Calculated properties

1. Sb-doped a-Ti₀.₅₀(Si,Ge)0.50/Si₀.₅Ge₀.₅ contact (sample 2, dopant on Ge site 3 in plane 4, with 1 Ge and 3 Si neighbors): r2SCAN (VASP, relaxed) E_seg relative to the bulk -0.309 eV, ΔΦBn -0.484 eV, ΔV (doped − undoped) 8.63 Å^3
2. Ga-doped a-Ti₀.₃₃(Si,Ge)0.67/Si₀.₅Ge₀.₅ contact (sample 4, dopant on Ge site 3 in plane 5, with 1 Ge and 3 Si neighbors): r2SCAN (VASP, relaxed, force limit: 0.02, k points: 6) E_seg relative to the bulk -0.278 eV, ΔΦBn 0.853 eV, ΔV (doped − undoped) 0.541 Å^3
3. S_Si at the a-Ti₀.₃₃Si₀.₆₇/Si contact (plane 1, site 2, 4 Si neighbours, sample 4): r2SCAN (VASP, relaxed) E_seg relative to the bulk -1.39 eV, ΔΦBn -0.372 eV, ΔV (doped − undoped) 1.46 Å^3
4. B for Si in plane 3 (site 1, with 4 Si as neighbours) at a contact of amorphous Hf0.50Si0.50 on Si, sample 3: r2SCAN (VASP, relaxed, spin orbit: False) E_seg relative to the bulk -1.02 eV, ΔΦBn 0.339 eV, ΔV (doped − undoped) -15.2 Å^3
5. tin replacing silicon at site 2 (surrounded by 1 Zr and 4 Si) in atomic plane 2 of sample 2 of an amorphous Zr₀.₅₀Si₀.₅₀ contact on silicon: r2SCAN (VASP, relaxed, force limit: 0.01) E_seg relative to the bulk -0.443 eV, ΔΦBn -0.0142 eV, ΔV (doped − undoped) 8.83 Å^3
6. indium replacing silicon at site 4 (surrounded by 1 Hf and 4 Si) in atomic plane 2 of sample 4 of an amorphous Hf₀.₅₀Si₀.₅₀ contact on silicon: PET-MAD (a learned potential, unrelaxed) E_seg relative to the bulk -1.18 eV
7. P_Si at the a-Ti₀.₅₀Si₀.₅₀/Si contact (plane 3, site 4, 4 Si neighbours, sample 14): HSE06 with spin–orbit coupling E_seg relative to the bulk -0.912 eV, ΔΦBn -0.108 eV
8. Sb impurity occupying Si site 4 in the amorphous Ti₀.₃₃Si₀.₆₇ contact film on Si (sample 4, neighbouring atoms: 2 Ti and 3 Si): PET-MAD (a learned potential, unrelaxed) E_seg relative to the bulk -0.635 eV
9. Al for Si in the film (site 12, with 8 Ti and 1 Si as neighbours) at a contact of amorphous Ti0.62Si0.38 on Si, sample 1: r2SCAN (VASP, relaxed) E_seg relative to the bulk 0.108 eV, ΔΦBn -0.00531 eV, ΔV (doped − undoped) 1.58 Å^3
10. S substituting for Si in the film (site 2, 2 Ge and 2 Si neighbors) of the amorphous Ti₀.₅₀(Si,Ge)0.50/Si₀.₅Ge₀.₅ contact (sample 11): PET-MAD (a learned potential, unrelaxed) E_seg relative to the bulk -1.41 eV
11. C for Si in the film (site 10, with 4 Ti and 4 Si as neighbours) at a contact of amorphous Ti0.33Si0.67 on Si, sample 3: r2SCAN (VASP, relaxed) E_seg relative to the bulk -1.14 eV, ΔΦBn -0.0889 eV, ΔV (doped − undoped) 3.23 Å^3
12. Sb_Si at the a-Pt₀.₅₀Si₀.₅₀/Si contact (plane 4, site 1, 4 Si neighbours, sample 1): HSE06 with spin–orbit coupling (our DFT code) E_seg relative to the bulk -0.782 eV, ΔΦBn -1.21 eV
13. C impurity occupying Si site 2 in the amorphous Ni₀.₅₀Si₀.₅₀ contact film on Si (sample 3, neighbouring atoms: 3 Ni and 2 Si): HSE06 with spin–orbit coupling E_seg relative to the bulk 1.63 eV, ΔΦBn -0.111 eV
14. selenium impurity replacing silicon at film site 2, surrounded by 4 Si atoms, in sample 18 of an amorphous Ti₀.₅₀Si₀.₅₀ contact to silicon: r2SCAN (VASP, relaxed) E_seg relative to the bulk -1.03 eV, ΔΦBn -0.742 eV, ΔV (doped − undoped) 3.96 Å^3
15. In_Si impurity at film site 10 in wide sample 10 of the Si/a-Ti₀.₅₀Si₀.₅₀ interface (local coordination 4 Ti + 3 Si): HSE06 with spin–orbit coupling (our DFT code) E_seg relative to the bulk -1.72 eV, ΔΦBn -0.0469 eV
16. As_Si at the a-Ti₀.₅₀(Si,Ge)0.50/Si₀.₅Ge₀.₅ interface (wide sample 6, layer 2, site 3, nearest neighbors: 2 Ge, 2 Si): r2SCAN (VASP, relaxed) E_seg relative to the bulk -0.756 eV, ΔΦBn -0.199 eV, ΔV (doped − undoped) 3.72 Å^3